Simulation summary

Q: What does PET-OMAD-S (machine-learned potential) give for LiF (space group Fm-3m) (+1.5% uniaxial strain along [001], other dimensions held)?
A: The energy difference ΔE with respect to the unstrained lattice is 0.713 meV per atom and the σ_uniaxial (tensile > 0) is 1.799 GPa.

Task: estimate the r2SCAN+rVV10 result for zinc-blende gallium antimonide (space group F-43m, No. 216) (+2% uniaxial strain along [001]).
Answer: energy difference ΔE with respect to the unstrained lattice 2.160 meV per atom and σ_uniaxial (tensile > 0) 1.288 GPa

Task: estimate the optB88-vdW result for beta-cristobalite silica (space group I-42d, No. 122) (-4.5% biaxial strain in the (110) plane).
Answer: energy difference ΔE with respect to the unstrained lattice 16.76 meV per atom and average in-plane stress (tensile positive) -4.405 GPa

Q: What does PET-MAD-S 1.6 (machine-learned potential) give for B3 beryllium selenide (-0.75% biaxial strain in the (001) plane)?
A: The energy difference ΔE with respect to the unstrained lattice is 0.807 meV per atom and the average in-plane stress (tensile positive) is -1.045 GPa.

Task: estimate the PBE+D3 result for MgZnO2 (space group R3m) (-0.75% biaxial strain in the (0001) plane).
Answer: energy difference ΔE with respect to the unstrained lattice 1.142 meV per atom and average in-plane stress (tensile positive) -1.839 GPa

Q: What does PET-MAD-S 1.6 (machine-learned potential) give for zinc-blende InP (space group F-43m) (+1.2% uniaxial strain along [110])?
A: The energy difference ΔE with respect to the unstrained lattice is 0.741 meV per atom and the σ_uniaxial (tensile > 0) is 0.867 GPa.

Task: estimate the GFN1-xTB (tight binding) result for B2NP (space group P3m1) (+5.4% shear strain between [11-20] and [1-100]).
Answer: energy difference ΔE with respect to the unstrained lattice 14.11 meV per atom and τ 9.156 GPa

Q: What does PBE+D4 give for B3 aluminum phosphide (+0.75% shear strain between [001] and [110])?
A: The energy difference ΔE with respect to the unstrained lattice is 0.220 meV per atom and the τ is 0.467 GPa.

Task: estimate the PET-OMat-S+D3(BJ) (machine-learned potential) result for K2Te (space group Fm-3m) (+2% uniaxial strain along [001], other dimensions held).
Answer: energy difference ΔE with respect to the unstrained lattice 1.384 meV per atom and σ_uniaxial (tensile > 0) 0.495 GPa

Task: estimate the AIREBO (force field) result for diamond (carbon) (+2% biaxial strain in the (001) plane, other dimensions held).
Answer: energy difference ΔE with respect to the unstrained lattice 16.33 meV per atom and average in-plane stress (tensile positive) 22.07 GPa

Task: estimate the LDA result for ordered Si0.5Ge0.25Sn0.25 (space group Pmm2, No. 25) (+0.75% biaxial strain in the (001) plane).
Answer: energy difference ΔE with respect to the unstrained lattice 0.979 meV per atom and average in-plane stress (tensile positive) 0.915 GPa

Task: estimate the EAM (force field) result for ω-titanium (+1% uniaxial strain along [1-100], other dimensions held).
Answer: energy difference ΔE with respect to the unstrained lattice 0.990 meV per atom and σ_uniaxial (tensile > 0) 1.726 GPa

Q: What does LAK give for germanium-I (-1.5% biaxial strain in the (001) plane)?
A: The energy difference ΔE with respect to the unstrained lattice is 4.628 meV per atom and the average in-plane stress (tensile positive) is -2.075 GPa.

Task: estimate the PW91 result for InAlO3 (space group R3m, No. 160) (+2.4% biaxial strain in the (0001) plane, other dimensions held).
Answer: energy difference ΔE with respect to the unstrained lattice 15.76 meV per atom and average in-plane stress (tensile positive) 8.726 GPa

Q: What does MACE-MPA-0+D3(BJ) (machine-learned potential) give for berndtite (tin disulfide) (space group P-3m1, No. 164) (+1.5% biaxial strain in the (0001) plane, other dimensions held)?
A: The energy difference ΔE with respect to the unstrained lattice is 5.664 meV per atom and the average in-plane stress (tensile positive) is 2.606 GPa.

Task: estimate the PET-OMAD-S (machine-learned potential) result for gamma-TiAl (space group P4/mmm) (-3% biaxial strain in the (001) plane).
Answer: energy difference ΔE with respect to the unstrained lattice 14.60 meV per atom and average in-plane stress (tensile positive) -5.104 GPa

Task: estimate the SevenNet-0 (machine-learned potential) result for cubic zinc sulfide (+2.4% biaxial strain in the (001) plane).
Answer: energy difference ΔE with respect to the unstrained lattice 6.206 meV per atom and average in-plane stress (tensile positive) 2.010 GPa

Q: What does PET-OMat-S (machine-learned potential) give for hexagonal diamond Si (space group P63/mmc) (+3% biaxial strain in the (10-10) plane, other dimensions held)?
A: The energy difference ΔE with respect to the unstrained lattice is 23.10 meV per atom and the average in-plane stress (tensile positive) is 5.651 GPa.

Q: What does PBEsol give for half-Heusler ScNiSb (+2.4% uniaxial strain along [001])?
A: The energy difference ΔE with respect to the unstrained lattice is 5.735 meV per atom and the σ_uniaxial (tensile > 0) is 4.172 GPa.

Q: What does PET-MAD-S 1.6 (machine-learned potential) give for CuAu-ordered GaAlN2 (space group P-4m2) (-1% biaxial strain in the (001) plane)?
A: The energy difference ΔE with respect to the unstrained lattice is 2.002 meV per atom and the average in-plane stress (tensile positive) is -2.979 GPa.

Task: estimate the PET-MAD-S 1.6 (machine-learned potential) result for ScInN2 (space group P3m1) (-2% biaxial strain in the (0001) plane).
Answer: energy difference ΔE with respect to the unstrained lattice 7.363 meV per atom and average in-plane stress (tensile positive) -4.111 GPa

Task: estimate the PBEsol result for sodium indate (space group R-3m, No. 166) (+1% uniaxial strain along [0001], other dimensions held).
Answer: energy difference ΔE with respect to the unstrained lattice 0.431 meV per atom and σ_uniaxial (tensile > 0) 1.437 GPa

Q: What does WC give for RbO3Br (space group R3m) (+1% biaxial strain in the (0001) plane)?
A: The energy difference ΔE with respect to the unstrained lattice is 0.431 meV per atom and the average in-plane stress (tensile positive) is 0.407 GPa.

Task: estimate the PET-OMAD-S (machine-learned potential) result for CsCl-type RuSi (space group Pm-3m) (+1.5% uniaxial strain along [110]).
Answer: energy difference ΔE with respect to the unstrained lattice 2.253 meV per atom and σ_uniaxial (tensile > 0) 3.891 GPa